Computed values

HSE06 run on model 2 of an amorphous SiO2 film on amorphous InGaZnO4, added F atom (bonded to 1 Si at 1.61 Å; 2.1 Å into the amorphous SiO2 from the interface) at an O vacancy with added 2 F (charge 0; 1.8 Å into the amorphous SiO2 from the interface) in a stack (remark: one small model of the interface) finished: ground-state intrinsic atomic orbital charge q_IAO of F = -0.53 e
r²SCAN run on amorphous In-Ga-Zn oxide (In:Ga:Zn = 1:3:6), nearest metal to an H on metal at an O vacancy holding two H (charge +2) (remark: such values missed their lab check; a learned potential made the glass; some sites aren't minima in HSE06; some sites include a lasting rearrangement of the glass) finished: site-averaged magnitude of the ⁷¹Ga NMR quadrupolar coupling C_Q (6 such Ga sites) = 18.7 MHz, lowest gallium-71 quadrupolar coupling magnitude C_Q across 6 sites where the atom is gallium = 11.1 MHz, maximum absolute ⁷¹Ga quadrupolar coupling constant C_Q among 6 sites where that atom is Ga = 26.6 MHz, 1σ dispersion of the absolute quadrupole coupling constant C_Q of gallium-71 over 6 sites occupied by gallium = 5.1 MHz
r²SCAN-D4//ωB97X-D3(BJ) run on intermediate of the gas-phase silylation Pt(CH3)2(cod) + Si2Cl6 → Pt(SiCl3)(CH3)(cod) + SiCl3CH3, singlet, whose only reacting bonds are the old Pt-C and the new Pt-Si; cod: 1,5-cyclooctadiene (remark: not checked against measurements) finished: ΔH_298 with respect to the isolated reactants = -49.7 kJ/mol
r²SCAN run on cobalt (Co) (P63/mmc, No. 194), under [0001] uniaxial tensile stress (remark: the same calculation in PBEsol missed its lab check; this functional wrongly puts hcp cobalt above fcc, which may make its peak early; in PBEsol an instability sets in before the peak) finished: ideal tensile strength (ITS, first local maximum in true stress) = 38.1 GPa